Simulation summary

[r²SCAN+rVV10] Co (0001), bare, (benzene)(1,3-cyclohexadiene)ruthenium adsorbed, 0.84 nm² cell (remark: crowded by its periodic images; the adsorbed molecule has a nearly broken bond): d(Ru_ads–Co_surf), shortest = 2.33 Å, d(C_ads–Co_surf), shortest = 1.98 Å, largest Ru-C bond stretch on adsorption = 141 %, sum of the Bader net atomic charges over the adsorbed molecule = -0.66 e